According to r2SCAN+SOC, BaLaAuSeS2 in Cmcm has an undoped Seebeck coefficient α at 900 K (scattering rate ∝ DOS) of -523 uV/K.

At the HSE06+SOC level, As2TeSe2 in R-3m shows an undoped Seebeck coefficient α at 300 K (scattering rate ∝ DOS) of -828 uV/K, an undoped Seebeck coefficient α at 600 K (scattering rate ∝ DOS) of -426 uV/K and an undoped Seebeck coefficient α at 900 K (scattering rate ∝ DOS) of -284 uV/K.

According to r2SCAN+SOC, In2Se3 in Imm2 (remark: The undoped crystal's own electrons and holes change the coefficient by 10 μV/K or more up to 10¹⁸ per cm³ at 600 K and up to 10¹⁹ at 900 K, and the second set's often at heavier doping and lower temperature too. Those values, of which some even have their sign reversed, hang on the gap, and on giving electrons and holes the same relaxation time. r2SCAN usually makes a gap too narrow. HSE06 gives these bands a gap of 1.14 eV) has an undoped Seebeck coefficient α at 600 K (scattering rate ∝ DOS) of -544 uV/K and an undoped Seebeck coefficient α at 900 K (scattering rate ∝ DOS) of -358 uV/K.

According to HSE06+SOC, BaSbSe2F in P-1 has an undoped Seebeck coefficient α at 900 K (scattering rate ∝ DOS) of -989 uV/K.

According to HSE06+SOC, HgCd3S4 in P-43m has an undoped Seebeck coefficient α at 900 K (scattering rate ∝ DOS) of -898 uV/K.

According to r2SCAN+SOC, Rb2TiBr6 in Fm-3m has an undoped Seebeck coefficient α at 900 K (scattering rate ∝ DOS) of 797 uV/K.

At the HSE06+SOC level, CaIn2As2 in R-3m shows an undoped Seebeck coefficient α at 300 K (scattering rate ∝ DOS) of -700 uV/K, an undoped Seebeck coefficient α at 600 K (scattering rate ∝ DOS) of -346 uV/K and an undoped Seebeck coefficient α at 900 K (scattering rate ∝ DOS) of -200 uV/K.

At the HSE06+SOC level, YP7 in P21/c shows an undoped Seebeck coefficient α at 600 K (scattering rate ∝ DOS) of -244 uV/K and an undoped Seebeck coefficient α at 900 K (scattering rate ∝ DOS) of -261 uV/K.